Simulation summary

CuCd4As3 (P-6m2), at 1 GPa
functional: revPBE+D3
mean density of states in a window of roughly ±0.2 eV centred on EF: 0.312 states/eV per atom

BVCSi (R3m), on the lattice of BVCGe
functional: r2SCAN+rVV10
remark: doubtful: the average over energy may be far from the value at the Fermi level itself, and can even change the other way
mean density of states in a window of roughly ±0.2 eV centred on EF: 0.523 states/eV per atom